First-principles data

r2SCAN gives orthorhombic DyCd3 (Cmcm, orthorhombic) a states at the Fermi level per eV per atom of its element (Dy 5d) of 1.04 and a states at the Fermi level per eV per atom of its element (Cd 4d) of 0.010.

r2SCAN predicts that orthorhombic Y6Zn2Sb (Immm, orthorhombic) has a states at the Fermi level per eV per atom of its element (Y 4d) of 0.74, a states at the Fermi level per eV per atom of its element (Zn 3d) of 0.015, a states at the Fermi level per eV per atom of its element (Sb 5s) of 0.015 and a states at the Fermi level per eV per atom of its element (Sb 5p) of 0.12.

r2SCAN gives orthorhombic Ba2AuGa5 (Cmcm, orthorhombic) a states at the Fermi level per eV per atom of its element (Ba 5d) of 0.46, a states at the Fermi level per eV per atom of its element (Au 5d) of 0.066, a states at the Fermi level per eV per atom of its element (Ga 4s) of 0.030 and a states at the Fermi level per eV per atom of its element (Ga 4p) of 0.38.

r2SCAN predicts that triclinic Ag3Au4Ga4 (P-1, triclinic) has a states at the Fermi level per eV per atom of its element (Ag 4d) of 0.058, a states at the Fermi level per eV per atom of its element (Au 5d) of 0.094, a states at the Fermi level per eV per atom of its element (Ga 4s) of 0.13 and a states at the Fermi level per eV per atom of its element (Ga 4p) of 0.34.